| crystal | space group | theory | remark | ω_max(Γ) [1/cm] |
|---|---|---|---|---|
| TiAgAl2 | I-4m2 | r²SCAN | without LO-TO splitting | 327 |